Computed values

HSE06 band edges on the r2SCAN+rVV10 line-up predicts that a shorted capacitor of polar (Pca21) HfO2 (111) between Ru(0001) electrodes (10 cation planes thick, hcp Ru strained to fit the film, abrupt single-domain model, polarization counted from cubic fluorite) (remark: this method missed its lab check) has an electron barrier (interface that the polarization points away from) of 2.48 eV, an electron barrier (interface that the polarization points toward) of 2.79 eV, a hole barrier (interface that the polarization points away from) of 3.63 eV and a hole barrier (interface that the polarization points toward) of 3.33 eV. r2SCAN gives Ge on Si's site next to a vacancy of C in 4H-SiC (space group P63mc) (on the hexagonal site of Si and the quasi-cubic site of C, net spin 0 μB at charge 0 and 1 μB at charge -1, in a metastable form at charge -1) (remark: such barriers missed their lab check, and real ones can be far lower) a classical capture barrier from the configuration-coordinate curves (electron capture at charge 0) of 0.00 eV, a Marcus capture barrier (electron capture at charge 0) of 0.01 eV and a Marcus capture barrier (hole capture at charge -1) of 1.40 eV. r2SCAN gives an O atom (bonded to 3 In; 2.89 Å from the defect) at an O vacancy holding one H (charge +1; as H on metal; the missing O was bonded to 1 In and 2 Ga; nearest metals Ga at 1.9 Å, Ga at 1.9 Å, In at 2.4 Å, In at 3.4 Å and Ga at 3.5 Å) in amorphous In-Ga mixed oxide with a molar In-to-Ga ratio of 1:1 (remark: such values missed their lab check; a learned potential made the glass) a quadrupole coupling C_Q of ¹⁷O of 5.97 MHz and a field-gradient asymmetry η of 0.29. PBEsol on r2SCAN geometries predicts that Zr migration by the vacancy mechanism in IrAl (space group Pm-3m) (on Al's site, paired with a vacancy of Al) (remark: not checked against measurements) has a solute-vacancy binding energy (positive if they attract) of 0.15 eV. HSE06 gives Ge on Y's site next to interstitial O in cubic Y2O3 (space group Ia-3) (charge 0, spin 1/2, on the Y site with 6 O at a mean 2.28 Å, about C1 symmetry, nucleus: O with 1 Ge at 1.81 Å and 3 Y at 2.33 to 2.44 Å, 4.92 Å from the atom with the most spin) (remark: this charge is never the stable one) a principal ¹⁷O hyperfine value (smallest in size) of -1.41 MHz, a principal ¹⁷O hyperfine value (middle in size) of -1.48 MHz, a principal ¹⁷O hyperfine value (largest in size) of -9.28 MHz and a core-polarization part of the isotropic ¹⁷O hyperfine coupling of 2.08 MHz. LDA predicts that Mg/Mo co-doped rocksalt AlN with 37.5% Mg and 12.5% Mo on the cation sites (fully relaxed, single Al₂₄Mg₁₈Mo₆N₄₈ SQS) (remark: not checked against measurements) has a lattice constant a of 4.160 Å. LDA gives La/W co-substituted anatase TiO₂ with 2 La and 1 W on the Ti sublattice per 8 f.u. (lowest in energy of the arrangements tried, cell shape and volume relaxed, space group P1, parent anatase cell axes with a ≤ b) (remark: not checked against measurements; the anatase cell is probably only metastable; the anatase cell is partly reconstructed; includes local shifts around the defects) a mean polar displacement of Ti along a of 0.001 Å, a mean polar displacement of Ti along b of 0.001 Å, a mean polar displacement of Ti along c of 0.003 Å and an ionic polarization from formal charges of 3.3 μC/cm². RPBE predicts that a supported Ni_2 cluster on Mo(110) with a half-monolayer (2×1) adlayer of O in 3-fold hollows (lowest-energy configuration found, surface reaction allowed) (remark: the same calculation in r2SCAN+rVV10 missed its lab check; it reacts with the surface, and a lower structure may well be missing) has a binding energy per atom against isolated adatoms (positive if bound) of 0.12 eV, an energy per atom relative to the bulk metal of 0.86 eV and a binding energy per atom against free atoms (positive if bound) of 3.28 eV.